Computed values

Crystal & System & Method & Remark & Lower end of the Mo–Mo bond-length range [Å] & Upper end of the Mo–Mo bond-length range [Å] & Surface–adsorbate Mo–Se bond length [Å] \\
\hline
bare (110)-oriented molybdenum surface & surface Mo atom (bonded to 10 Mo, and to Se of the adsorbate; level with the adsorbate-free surface's top heavy atom; one of 3 alike) beside reacted H2Se (split into Se (on Mo) and 2 × H (on Mo)), θ = 0.89 nm⁻² & r2SCAN+rVV10 & other products may be lower & 2.66 & 3.29 & 2.53 \\